Relaxed structures from a DFT study of these cases:
- tetrakis(dimethylamido)hafnium adsorbed on a full inhibitor layer of aniline (bound by aniline → C6H6N* + ½ H2; 3.9 per nm²) on bare Cu(100)
- the reaction Hf(NMe2)4 → C8H23HfN4* + H* (by C-H scission; Hf(NMe2)4 = tetrakis(dimethylamido)hafnium) at a full inhibitor layer of aniline (bound by aniline → C6H6N* + ½ H2; 3.9 per nm²) on bare Cu(100)
- the reaction [C6H6N]* + Hf(NMe2)4 → NMe2* + [C6H6N]Hf(NMe2)3 (Hf(NMe2)4 = tetrakis(dimethylamido)hafnium) at a full inhibitor layer of aniline (bound by aniline → C6H6N* + ½ H2; 3.9 per nm²) on bare Cu(100)
- the reaction Hf(NMe2)4 → Hf(NMe2)3* + NMe2* (Hf(NMe2)4 = tetrakis(dimethylamido)hafnium) at a full inhibitor layer of aniline (bound by aniline → C6H6N* + ½ H2; 3.9 per nm²) on bare Cu(100)
- tetrakis(dimethylamido)hafnium adsorbed on a full inhibitor layer of aniline (bound by aniline → C6H6N* + ½ H2; 3.9 per nm²), less one molecule per cell, on bare Cu(100)
- the reaction Hf(NMe2)4 → C8H23HfN4* + H* (by C-H scission; Hf(NMe2)4 = tetrakis(dimethylamido)hafnium) at a full inhibitor layer of aniline (bound by aniline → C6H6N* + ½ H2; 3.9 per nm²), less one molecule per cell, on bare Cu(100)
- the reaction [C6H5N]H* + Hf(NMe2)4 → [C6H5N]Hf(NMe2)3* + HNMe2 (Hf(NMe2)4 = tetrakis(dimethylamido)hafnium) at a full inhibitor layer of aniline (bound by aniline → C6H6N* + ½ H2; 3.9 per nm²), less one molecule per cell, on bare Cu(100)
- the reaction Hf(NMe2)4 → Hf(NMe2)3* + NMe2* (Hf(NMe2)4 = tetrakis(dimethylamido)hafnium) at a full inhibitor layer of aniline (bound by aniline → C6H6N* + ½ H2; 3.9 per nm²), less one molecule per cell, on bare Cu(100)

They can include metastable forms and reference structures, such as a clean host or a free molecule. Learned potentials proposed many of the starting structures, and made any amorphous part.

A slab (C32Cu64H48HfN8), relaxed in r2SCAN+rVV10 with the first 32 atoms held:
153
Lattice="10.07 0 0 0 10.07 0 0 0 30" pbc="T T F"
Cu 1.259 1.259 6
Cu 3.776 1.259 6
Cu 6.294 1.259 6
Cu 8.811 1.259 6
Cu 1.259 3.776 6
Cu 3.776 3.776 6
Cu 6.294 3.776 6
Cu 8.811 3.776 6
Cu 1.259 6.294 6
Cu 3.776 6.294 6
Cu 6.294 6.294 6
Cu 8.811 6.294 6
Cu 1.259 8.811 6
Cu 3.776 8.811 6
Cu 6.294 8.811 6
Cu 8.811 8.811 6
Cu 0 0 7.78
Cu 2.518 0 7.78
Cu 5.035 0 7.78
Cu 7.552 0 7.78
Cu 0 2.518 7.78
Cu 2.518 2.518 7.78
Cu 5.035 2.518 7.78
Cu 7.552 2.518 7.78
Cu 0 5.035 7.78
Cu 2.518 5.035 7.78
Cu 5.035 5.035 7.78
Cu 7.552 5.035 7.78
Cu 0 7.552 7.78
Cu 2.518 7.552 7.78
Cu 5.035 7.552 7.78
Cu 7.552 7.552 7.78
Cu 1.266 1.258 9.457
Cu 8.804 1.253 9.539
Cu 1.256 3.798 9.537
Cu 6.259 3.772 9.546
Cu 3.809 1.269 9.565
Cu 6.282 1.279 9.575
Cu 3.749 3.77 9.608
Cu 8.838 3.798 9.565
Cu 1.258 6.327 9.636
Cu 3.753 6.257 9.631
Cu 6.252 6.3 9.614
Cu 8.837 6.312 9.576
Cu 1.279 8.757 9.609
Cu 3.776 8.797 9.573
Cu 6.307 8.773 9.607
Cu 8.824 8.825 9.58
Cu 7.596 2.542 11.249
Cu 7.536 5.013 11.231
Cu 2.52 0.035 11.306
Cu 5.034 0.007 11.275
Cu 0.086 0.078 11.254
Cu 7.507 0.053 11.3
Cu 2.465 2.431 11.262
Cu 0.011 2.497 11.274
Cu 5.088 2.459 11.448
Cu 2.422 4.931 11.375
Cu 5.053 4.983 11.401
Cu 9.995 5.008 11.388
Cu 7.549 7.517 11.38
Cu 5.091 7.567 11.433
Cu 2.569 7.645 11.467
Cu 0.01 7.686 11.453
H 1.289 1.253 12.012
H 8.827 0.161 12.798
N 4.684 3.778 12.962
N 1.103 5.237 12.951
N 3.856 7.274 12.997
N 8.795 7.559 13.008
H 3.689 3.588 13.083
H 1.438 6.189 13.102
H 3.92 6.267 13.147
H 8.826 6.622 13.405
H 3.697 9.906 13.527
H 7.132 4.669 13.595
H 9.428 3.313 13.66
C 8.303 9.842 13.686
C 8.314 8.449 13.932
C 5.256 3.825 14.229
C 0.958 4.644 14.207
C 4.058 7.898 14.226
H 1.237 9.813 14.197
H 7.775 1.74 14.319
C 3.905 9.283 14.399
C 10.068 3.658 14.472
C 6.539 4.348 14.453
C 7.804 0.689 14.593
H 1.243 7.796 14.808
C 0.721 0.066 15.104
H 2.508 5.827 15.099
H 0.476 1.116 15.204
H 3.525 3.001 15.198
C 7.784 8.033 15.17
C 1.743 5.086 15.286
H 4.598 6.079 15.252
C 4.519 3.408 15.354
H 7.711 6.973 15.385
C 4.39 7.136 15.366
C 7.019 4.513 15.744
C 3.994 9.856 15.659
C 7.335 0.269 15.836
H 3.877 0.859 15.759
C 9.876 3.198 15.77
C 0.886 7.939 15.831
H 8.008 4.928 15.89
H 9.077 2.491 15.965
H 0.08 7.239 16.037
N 0.437 9.315 16.034
C 7.32 8.955 16.092
H 6.827 0.963 16.493
H 1.703 7.732 16.526
C 5.005 3.578 16.639
C 1.554 4.614 16.571
C 4.446 7.711 16.625
C 0.568 3.666 16.833
C 4.234 9.077 16.788
C 6.258 4.149 16.851
H 6.826 8.599 16.991
H 2.188 4.99 17.369
H 4.389 3.277 17.481
H 4.68 7.081 17.479
H 2.067 0.148 17.622
H 0.386 3.299 17.835
H 4.3 9.534 17.768
H 6.638 4.304 17.855
H 9.228 5.867 17.933
H 7.807 6.924 17.95
Hf 9.157 9.622 17.938
H 2.186 1.81 18.204
H 7.621 2.088 18.333
C 1.857 0.794 18.47
C 8.716 6.661 18.497
H 5.982 1.465 18.555
N 9.582 7.811 18.692
N 0.45 0.767 18.826
H 1.257 6.648 18.914
C 7.002 1.449 18.971
N 7.541 0.109 19.058
H 2.48 0.459 19.313
C 0.702 7.443 19.433
H 8.407 6.233 19.462
H 1.366 8.301 19.551
H 5.713 9.295 19.66
H 0.56 2.6 19.885
C 0.236 1.557 20.026
H 6.955 1.925 19.963
H 7.174 8.363 20.044
C 6.766 9.371 19.974
H 9.257 1.553 20.315
H 0.446 7.065 20.432
H 0.822 1.154 20.865
H 6.764 9.805 20.985

A slab (C24Cu64H24N4), relaxed in r2SCAN+rVV10 with the first 32 atoms held:
116
Lattice="10.07 0 0 0 10.07 0 0 0 25" pbc="T T F"
Cu 1.259 1.259 6
Cu 3.776 1.259 6
Cu 6.294 1.259 6
Cu 8.811 1.259 6
Cu 1.259 3.776 6
Cu 3.776 3.776 6
Cu 6.294 3.776 6
Cu 8.811 3.776 6
Cu 1.259 6.294 6
Cu 3.776 6.294 6
Cu 6.294 6.294 6
Cu 8.811 6.294 6
Cu 1.259 8.811 6
Cu 3.776 8.811 6
Cu 6.294 8.811 6
Cu 8.811 8.811 6
Cu 0 0 7.78
Cu 2.518 0 7.78
Cu 5.035 0 7.78
Cu 7.552 0 7.78
Cu 0 2.518 7.78
Cu 2.518 2.518 7.78
Cu 5.035 2.518 7.78
Cu 7.552 2.518 7.78
Cu 0 5.035 7.78
Cu 2.518 5.035 7.78
Cu 5.035 5.035 7.78
Cu 7.552 5.035 7.78
Cu 0 7.552 7.78
Cu 2.518 7.552 7.78
Cu 5.035 7.552 7.78
Cu 7.552 7.552 7.78
Cu 1.253 1.238 9.521
Cu 8.792 1.234 9.545
Cu 1.262 3.799 9.532
Cu 3.819 1.283 9.563
Cu 6.301 1.272 9.608
Cu 3.764 3.798 9.585
Cu 6.261 3.772 9.553
Cu 8.824 3.795 9.553
Cu 1.262 6.316 9.605
Cu 3.761 6.271 9.613
Cu 6.248 6.312 9.614
Cu 8.836 6.298 9.574
Cu 1.261 8.767 9.602
Cu 3.794 8.802 9.557
Cu 6.322 8.798 9.638
Cu 8.801 8.808 9.572
Cu 0.002 2.488 11.223
Cu 2.483 2.464 11.214
Cu 7.548 5.012 11.236
Cu 0.024 0.034 11.27
Cu 2.509 0.036 11.253
Cu 5.061 0.039 11.275
Cu 7.597 2.538 11.264
Cu 7.563 0.055 11.438
Cu 2.453 4.975 11.378
Cu 5.04 5.028 11.392
Cu 10.025 4.954 11.389
Cu 7.538 7.499 11.377
Cu 0.02 7.594 11.402
Cu 2.537 7.616 11.396
Cu 5.068 2.506 11.464
Cu 5.072 7.599 11.463
N 1.2 5.243 12.931
N 8.878 7.479 12.941
H 3.807 0.057 13.016
N 4.721 3.816 12.955
N 3.774 7.432 12.962
H 1.22 6.242 13.129
H 3.73 3.749 13.183
H 7.373 3.988 13.223
H 9.811 9.971 13.154
H 1.118 2.579 13.34
H 3.785 6.463 13.273
H 8.724 6.586 13.402
C 8.753 9.847 13.451
C 8.298 8.517 13.654
H 8.514 1.854 13.967
C 3.626 9.651 13.989
C 8.114 0.854 14.094
C 5.427 4.006 14.147
C 3.633 8.254 14.086
C 6.823 4.111 14.163
C 1.08 4.578 14.154
C 1.04 3.18 14.251
C 7.237 8.312 14.556
H 6.884 7.299 14.73
C 7.041 0.63 14.937
H 3.479 1.467 14.977
C 3.454 0.39 15.099
C 6.636 9.384 15.189
C 7.52 4.316 15.342
H 8.602 4.376 15.32
C 0.987 5.317 15.348
H 1.004 6.402 15.296
H 6.546 1.462 15.422
H 3.667 4.023 15.394
C 4.751 4.109 15.375
C 3.487 7.699 15.367
H 0.859 1.468 15.518
C 0.899 2.55 15.48
H 3.525 6.62 15.482
H 5.823 9.199 15.879
C 3.276 9.897 16.358
C 3.302 8.509 16.479
C 5.451 4.319 16.555
C 6.839 4.429 16.551
C 0.873 4.681 16.575
C 0.823 3.292 16.654
H 3.139 0.458 17.228
H 4.902 4.397 17.486
H 7.385 4.59 17.472
H 0.804 5.282 17.476
H 3.187 8.048 17.454
H 0.715 2.795 17.61

A slab (C24Cu64H24N4), relaxed in r2SCAN+rVV10 with the first 32 atoms held:
116
Lattice="10.07 0 0 0 10.07 0 0 0 25" pbc="T T F"
Cu 1.259 1.259 6
Cu 3.776 1.259 6
Cu 6.294 1.259 6
Cu 8.811 1.259 6
Cu 1.259 3.776 6
Cu 3.776 3.776 6
Cu 6.294 3.776 6
Cu 8.811 3.776 6
Cu 1.259 6.294 6
Cu 3.776 6.294 6
Cu 6.294 6.294 6
Cu 8.811 6.294 6
Cu 1.259 8.811 6
Cu 3.776 8.811 6
Cu 6.294 8.811 6
Cu 8.811 8.811 6
Cu 0 0 7.78
Cu 2.518 0 7.78
Cu 5.035 0 7.78
Cu 7.552 0 7.78
Cu 0 2.518 7.78
Cu 2.518 2.518 7.78
Cu 5.035 2.518 7.78
Cu 7.552 2.518 7.78
Cu 0 5.035 7.78
Cu 2.518 5.035 7.78
Cu 5.035 5.035 7.78
Cu 7.552 5.035 7.78
Cu 0 7.552 7.78
Cu 2.518 7.552 7.78
Cu 5.035 7.552 7.78
Cu 7.552 7.552 7.78
Cu 1.266 1.248 9.521
Cu 8.791 1.252 9.539
Cu 3.829 1.247 9.602
Cu 6.266 1.258 9.618
Cu 1.283 3.8 9.554
Cu 3.781 3.77 9.581
Cu 6.28 3.757 9.551
Cu 8.865 3.813 9.554
Cu 1.26 6.332 9.58
Cu 3.756 6.278 9.59
Cu 6.263 6.276 9.584
Cu 8.854 6.32 9.579
Cu 1.233 8.755 9.617
Cu 3.752 8.788 9.587
Cu 6.275 8.824 9.59
Cu 8.795 8.826 9.574
Cu 2.494 2.433 11.248
Cu 7.612 2.532 11.233
Cu 7.606 5.001 11.228
Cu 0.024 0.086 11.266
Cu 0.005 2.525 11.254
Cu 2.561 4.992 11.317
Cu 4.981 7.536 11.302
Cu 7.504 7.505 11.286
Cu 2.484 10.042 11.261
Cu 7.559 0.05 11.368
Cu 5.062 5.021 11.383
Cu 0.039 5.053 11.384
Cu 4.975 10.058 11.44
Cu 5.077 2.508 11.465
Cu 9.95 7.705 11.471
N 1.404 5.616 12.769
H 1.485 6.631 12.818
N 4.86 3.777 12.997
H 7.52 3.476 13.246
N 8.871 7.52 13.175
H 3.884 3.801 13.289
H 8.807 6.536 13.436
C 7.686 8.141 13.422
C 7.598 9.578 13.429
H 1.459 3.04 13.463
H 6.513 6.315 13.498
C 6.341 0.147 13.553
H 8.509 0.064 13.634
C 6.467 7.391 13.649
C 5.132 9.491 13.572
H 6.312 1.215 13.739
H 4.278 7.477 13.653
C 5.2 8.062 13.691
H 4.214 9.998 13.853
C 7.044 4.001 14.079
C 5.643 4.145 14.087
C 1.405 5.108 14.072
C 1.449 3.725 14.313
H 1.323 7.043 15.013
H 8.911 4.368 15.066
C 7.834 4.495 15.11
C 5.059 4.717 15.233
C 1.373 5.971 15.18
H 3.976 4.771 15.307
C 1.478 3.227 15.608
Cu 5.764 7.421 15.553
H 1.536 2.156 15.768
C 7.251 5.12 16.209
H 6.567 10.024 16.23
C 5.851 5.194 16.277
H 6.193 2.38 16.507
C 1.39 5.464 16.473
C 1.443 4.092 16.699
C 5.692 0.318 16.761
C 5.486 1.676 16.932
H 7.86 5.485 17.026
N 5.018 8.103 17.1
H 5.381 5.53 17.193
H 1.357 6.152 17.31
C 4.8 9.438 17.301
H 4.337 7.544 17.601
C 4.393 2.141 17.659
H 1.464 3.7 17.708
H 4.232 3.203 17.792
C 3.707 9.927 18.048
C 3.515 1.216 18.221
H 3.01 9.218 18.486
H 2.667 1.56 18.804

A slab (C32Cu64H48HfN8), relaxed in r2SCAN+rVV10 with the first 32 atoms held:
153
Lattice="10.07 0 0 0 10.07 0 0 0 30" pbc="T T F"
Cu 1.259 1.259 6
Cu 3.776 1.259 6
Cu 6.294 1.259 6
Cu 8.811 1.259 6
Cu 1.259 3.776 6
Cu 3.776 3.776 6
Cu 6.294 3.776 6
Cu 8.811 3.776 6
Cu 1.259 6.294 6
Cu 3.776 6.294 6
Cu 6.294 6.294 6
Cu 8.811 6.294 6
Cu 1.259 8.811 6
Cu 3.776 8.811 6
Cu 6.294 8.811 6
Cu 8.811 8.811 6
Cu 0 0 7.78
Cu 2.518 0 7.78
Cu 5.035 0 7.78
Cu 7.552 0 7.78
Cu 0 2.518 7.78
Cu 2.518 2.518 7.78
Cu 5.035 2.518 7.78
Cu 7.552 2.518 7.78
Cu 0 5.035 7.78
Cu 2.518 5.035 7.78
Cu 5.035 5.035 7.78
Cu 7.552 5.035 7.78
Cu 0 7.552 7.78
Cu 2.518 7.552 7.78
Cu 5.035 7.552 7.78
Cu 7.552 7.552 7.78
Cu 1.26 1.242 9.53
Cu 8.807 1.242 9.54
Cu 6.294 3.76 9.542
Cu 3.822 1.258 9.589
Cu 6.265 1.263 9.597
Cu 1.291 3.802 9.56
Cu 3.795 3.788 9.584
Cu 8.883 3.807 9.553
Cu 1.258 6.333 9.588
Cu 3.766 6.291 9.597
Cu 6.249 6.273 9.57
Cu 8.856 6.319 9.582
Cu 1.213 8.749 9.648
Cu 3.742 8.779 9.6
Cu 6.244 8.817 9.576
Cu 8.79 8.821 9.577
Cu 2.518 2.456 11.243
Cu 7.629 2.518 11.22
Cu 7.629 4.998 11.207
Cu 7.535 0.04 11.316
Cu 0.012 0.076 11.325
Cu 0.018 2.519 11.262
Cu 2.585 5.026 11.315
Cu 7.438 7.493 11.262
Cu 2.48 10.064 11.254
Cu 4.956 0.026 11.414
Cu 5.101 2.524 11.448
Cu 0.064 5.042 11.409
Cu 5.099 5.017 11.394
Cu 4.95 7.522 11.387
Cu 9.846 7.68 11.508
N 1.425 5.607 12.81
H 1.465 6.623 12.875
N 5.02 3.786 13.023
H 7.733 3.671 13.088
N 8.616 7.479 13.186
C 7.401 8.102 13.323
H 1.609 3.011 13.392
H 4.06 3.79 13.36
H 8.519 6.489 13.416
C 6.154 7.382 13.441
C 7.325 9.537 13.361
H 8.243 0.015 13.542
C 6.079 0.127 13.489
C 4.926 8.054 13.543
C 4.868 9.474 13.524
H 0.235 9.97 13.461
H 6.197 6.315 13.617
H 6.073 1.193 13.696
H 4.031 7.487 13.786
H 3.947 9.974 13.806
C 7.257 3.979 14.026
C 5.854 4.011 14.114
C 1.636 5.061 14.07
C 1.741 3.671 14.253
H 9.094 1.717 14.479
H 0.843 8.678 14.514
C 0.56 9.731 14.531
H 1.464 0.276 14.668
H 9.146 4.3 14.98
C 8.067 4.323 15.102
H 1.731 6.951 15.095
C 1.795 5.873 15.208
C 5.308 4.339 15.371
C 9.26 1.324 15.503
C 2.004 3.132 15.5
H 4.232 4.366 15.48
N 9.623 9.995 15.495
H 2.126 2.062 15.587
H 10.035 1.965 15.943
Cu 8.224 8.916 15.959
H 8.341 1.497 16.069
C 7.509 4.661 16.332
C 6.118 4.639 16.455
C 2.032 5.321 16.459
H 6.585 7.112 16.45
C 2.132 3.943 16.625
H 4.242 7.026 16.645
H 6.41 0.653 16.72
N 6.708 8.09 16.712
C 5.477 8.785 16.735
C 5.474 0.113 16.83
C 4.252 8.105 16.764
H 2.123 8.281 16.949
C 3.071 8.808 16.934
C 4.284 0.807 17.015
C 3.077 0.123 17.082
H 4.309 1.89 17.072
H 2.139 0.648 17.222
H 8.138 4.917 17.176
H 2.162 5.976 17.313
H 5.652 4.865 17.411
H 2.331 3.513 17.601
H 9.974 7.672 17.619
H 10.001 5.938 17.939
H 0.045 1.184 18.259
H 7.911 2.236 18.322
C 9.932 6.921 18.421
Hf 7.465 8.563 18.734
N 8.367 0.288 19.028
H 0.281 9.656 18.979
C 9.796 0.522 19.077
H 6.553 1.369 19.055
C 7.631 1.536 19.124
H 0.756 7.048 19.053
H 5.674 6.436 19.18
N 8.708 7.048 19.186
H 4.156 7.283 19.504
H 8.596 5.007 19.719
C 5.175 7.118 19.881
H 0.023 0.991 20.027
N 5.913 8.361 20.002
H 7.827 2.038 20.084
C 8.59 6.005 20.182
H 4.258 9.577 20.499
H 7.666 6.117 20.75
H 5.103 6.594 20.845
H 9.428 6.037 20.893
C 5.254 9.304 20.877
H 5.845 0.146 20.973
H 5.123 8.885 21.885

A slab (C20Cu64H24N4), relaxed in r2SCAN+rVV10 with the first 32 atoms held:
112
Lattice="10.07 0 0 0 10.07 0 0 0 30" pbc="T T F"
Cu 1.259 1.259 6
Cu 3.776 1.259 6
Cu 6.294 1.259 6
Cu 8.811 1.259 6
Cu 1.259 3.776 6
Cu 3.776 3.776 6
Cu 6.294 3.776 6
Cu 8.811 3.776 6
Cu 1.259 6.294 6
Cu 3.776 6.294 6
Cu 6.294 6.294 6
Cu 8.811 6.294 6
Cu 1.259 8.811 6
Cu 3.776 8.811 6
Cu 6.294 8.811 6
Cu 8.811 8.811 6
Cu 0 0 7.78
Cu 2.518 0 7.78
Cu 5.035 0 7.78
Cu 7.552 0 7.78
Cu 0 2.518 7.78
Cu 2.518 2.518 7.78
Cu 5.035 2.518 7.78
Cu 7.552 2.518 7.78
Cu 0 5.035 7.78
Cu 2.518 5.035 7.78
Cu 5.035 5.035 7.78
Cu 7.552 5.035 7.78
Cu 0 7.552 7.78
Cu 2.518 7.552 7.78
Cu 5.035 7.552 7.78
Cu 7.552 7.552 7.78
Cu 1.268 1.246 9.521
Cu 8.791 1.252 9.534
Cu 3.831 1.243 9.603
Cu 6.268 1.259 9.613
Cu 1.284 3.802 9.553
Cu 3.779 3.773 9.586
Cu 6.278 3.761 9.551
Cu 8.86 3.816 9.552
Cu 1.259 6.333 9.587
Cu 3.751 6.273 9.592
Cu 6.266 6.28 9.587
Cu 8.851 6.319 9.581
Cu 1.238 8.757 9.609
Cu 3.755 8.789 9.588
Cu 6.278 8.824 9.596
Cu 8.794 8.823 9.57
Cu 2.495 2.429 11.243
Cu 0.004 2.519 11.244
Cu 7.614 2.541 11.227
Cu 7.597 5.008 11.237
Cu 0.026 0.08 11.259
Cu 2.551 5.001 11.332
Cu 4.984 7.535 11.288
Cu 7.501 7.503 11.307
Cu 2.49 10.034 11.263
Cu 7.557 0.051 11.354
Cu 5.079 2.503 11.448
Cu 0.026 5.042 11.38
Cu 5.065 5.037 11.393
Cu 9.975 7.696 11.446
Cu 4.982 10.045 11.458
N 1.366 5.524 12.811
H 1.424 6.535 12.923
N 4.851 3.763 12.968
N 8.903 7.533 13.145
H 3.872 3.792 13.244
H 7.514 3.445 13.282
H 1.437 2.909 13.36
H 8.831 6.561 13.446
C 7.707 9.639 13.4
C 6.462 0.236 13.539
C 7.762 8.199 13.45
H 8.633 0.114 13.566
H 6.457 1.313 13.663
C 5.246 9.6 13.657
H 6.578 6.416 13.839
H 4.342 0.075 13.906
C 6.559 7.501 13.852
C 5.309 8.188 13.931
H 4.39 7.609 13.999
C 7.012 3.94 14.119
C 5.617 4.107 14.083
C 1.334 4.939 14.081
C 1.394 3.547 14.246
H 1.18 6.812 15.131
H 8.843 4.24 15.19
C 7.768 4.383 15.198
C 5.004 4.684 15.21
H 3.924 4.802 15.223
C 1.251 5.733 15.237
C 1.396 2.975 15.509
H 1.452 1.896 15.602
Cu 6.22 8.053 15.735
C 7.152 4.998 16.284
C 5.761 5.123 16.285
C 1.249 5.153 16.498
H 7.025 0.489 16.624
C 1.328 3.771 16.649
H 7.74 5.354 17.121
H 5.252 5.559 17.137
H 1.182 5.791 17.372
N 6.496 8.676 17.391
H 1.338 3.323 17.634
C 6.872 10.057 17.581
H 6.099 0.546 18.135
H 7.804 0.077 18.163
H 6.002 6.975 18.51
C 6.274 8.021 18.65
H 5.471 8.505 19.232
H 7.177 8.051 19.281

A molecule (C12H24HfN4), relaxed in r2SCAN+rVV10:
41
C12H24HfN4
N 0.103 -0.146 -1.526
C -1.127 -0.518 -2.046
C -2.174 -0.92 -1.198
C -3.409 -1.282 -1.713
C -3.646 -1.263 -3.083
C -2.616 -0.875 -3.933
C -1.378 -0.509 -3.428
H 0.754 0.05 -2.279
H -1.998 -0.965 -0.126
H -4.196 -1.589 -1.033
H -4.612 -1.547 -3.481
H -2.777 -0.855 -5.005
H -0.585 -0.205 -4.104
Hf 0.753 0.213 0.428
C -0.994 -1.065 2.765
N -0.077 -1.156 1.653
C 0.204 -2.529 1.272
H -0.593 -1.558 3.661
H -1.185 -0.019 3.011
H -1.957 -1.546 2.535
H 0.872 -2.562 0.401
H -0.71 -3.072 0.994
H 0.695 -3.086 2.082
C 3.73 -0.722 1.147
N 2.766 0.118 0.476
C 3.383 1.094 -0.402
H 3.221 -1.439 1.793
H 4.414 -0.131 1.772
H 4.347 -1.285 0.431
H 2.619 1.723 -0.882
H 4.053 1.773 0.144
H 3.967 0.62 -1.204
C -1.235 2.361 0.776
N 0.153 2.039 1.05
C 0.877 3.15 1.62
H -1.759 1.505 0.333
H -1.776 2.636 1.694
H -1.332 3.196 0.067
H 1.918 2.875 1.8
H 0.865 4.029 0.958
H 0.442 3.464 2.58

A slab (C26Cu64H42HfN7), relaxed in r2SCAN+rVV10 with the first 32 atoms held:
140
Lattice="10.07 0 0 0 10.07 0 0 0 27.5" pbc="T T F"
Cu 1.259 1.259 6
Cu 3.776 1.259 6
Cu 6.294 1.259 6
Cu 8.811 1.259 6
Cu 1.259 3.776 6
Cu 3.776 3.776 6
Cu 6.294 3.776 6
Cu 8.811 3.776 6
Cu 1.259 6.294 6
Cu 3.776 6.294 6
Cu 6.294 6.294 6
Cu 8.811 6.294 6
Cu 1.259 8.811 6
Cu 3.776 8.811 6
Cu 6.294 8.811 6
Cu 8.811 8.811 6
Cu 0 0 7.78
Cu 2.518 0 7.78
Cu 5.035 0 7.78
Cu 7.552 0 7.78
Cu 0 2.518 7.78
Cu 2.518 2.518 7.78
Cu 5.035 2.518 7.78
Cu 7.552 2.518 7.78
Cu 0 5.035 7.78
Cu 2.518 5.035 7.78
Cu 5.035 5.035 7.78
Cu 7.552 5.035 7.78
Cu 0 7.552 7.78
Cu 2.518 7.552 7.78
Cu 5.035 7.552 7.78
Cu 7.552 7.552 7.78
Cu 8.789 1.239 9.537
Cu 1.265 1.251 9.521
Cu 8.848 3.795 9.543
Cu 3.813 1.264 9.592
Cu 6.263 1.261 9.617
Cu 1.275 3.798 9.563
Cu 3.756 3.8 9.599
Cu 6.252 3.765 9.551
Cu 1.248 6.302 9.593
Cu 3.784 6.264 9.629
Cu 6.261 6.296 9.589
Cu 8.85 6.302 9.583
Cu 1.233 8.777 9.577
Cu 3.816 8.815 9.577
Cu 6.306 8.826 9.601
Cu 8.796 8.804 9.58
Cu 2.491 2.455 11.249
Cu 7.59 2.55 11.241
Cu 10.053 2.474 11.235
Cu 7.564 5 11.199
Cu 0.03 0.035 11.254
Cu 7.539 7.489 11.31
Cu 2.549 7.595 11.271
Cu 2.496 10.059 11.279
Cu 4.985 0.016 11.431
Cu 7.574 0.07 11.369
Cu 5.03 2.528 11.431
Cu 5.055 5.05 11.444
Cu 10.048 4.966 11.408
Cu 2.492 5.052 11.417
Cu 5.04 7.562 11.411
Cu 0.011 7.616 11.455
N 4.806 3.814 12.984
N 1.223 5.215 12.969
N 9.003 7.393 13.15
H 1.141 2.531 13.15
H 3.822 3.782 13.246
H 7.464 4.111 13.247
H 1.219 6.196 13.239
H 8.849 6.409 13.369
C 7.861 8.109 13.355
C 7.923 9.547 13.381
C 6.749 0.24 13.531
C 6.57 7.497 13.535
C 5.477 9.692 13.589
H 8.892 10.002 13.573
H 6.829 1.303 13.734
H 6.52 6.429 13.719
C 5.412 8.281 13.652
H 4.612 0.216 13.869
H 4.475 7.8 13.913
H 1.868 9.746 14.017
C 1.144 3.05 14.116
C 1.194 4.452 14.141
C 5.559 3.643 14.15
C 6.952 3.81 14.168
H 2.445 8.109 14.318
H 0.721 8.47 14.473
C 1.72 8.865 14.672
H 1.021 1.225 15.235
C 1.078 2.306 15.284
C 7.695 3.585 15.319
H 8.77 3.719 15.295
H 3.852 3.154 15.373
C 4.933 3.269 15.353
C 1.19 5.073 15.403
H 1.22 6.158 15.463
H 3.275 0.691 15.771
H 7.511 8.993 15.9
N 1.893 9.178 16.068
H 4.017 9.176 16.071
H 7.888 6.576 16.171
C 3.165 9.821 16.334
C 1.08 2.933 16.526
C 5.679 3.043 16.501
C 7.065 3.191 16.496
C 1.135 4.324 16.571
H 8.579 0.066 16.708
C 8.041 9.186 16.841
C 8.292 6.816 17.166
H 3.457 7.031 17.233
N 8.952 8.104 17.172
H 3.264 0.005 17.395
H 1.039 2.338 17.431
H 5.166 2.75 17.411
H 7.647 3.015 17.393
H 8.991 6.023 17.435
H 1.127 4.85 17.519
H 7.279 9.345 17.62
Hf 0.747 8.696 17.689
H 7.448 6.786 17.872
H 3.172 5.583 18.204
C 3.135 6.682 18.216
N 1.807 7.172 18.516
H 8.786 0.755 18.923
H 3.872 7.021 18.961
N 0.721 0.137 19.083
H 9.91 2.046 19.371
C 9.687 0.974 19.499
H 2.717 9.798 19.62
H 2.285 1.448 19.678
H 1.222 5.593 19.808
C 1.321 6.689 19.795
C 1.91 0.427 19.86
H 0.332 7.106 20.018
H 9.447 0.825 20.563
H 1.99 6.967 20.624
H 1.717 0.342 20.94
